Computed values

When orthorhombic GeMn2N3 (Cmc21, #36) is calculated with r2SCAN, the shear modulus is 54 GPa and the Young's modulus is 146 GPa.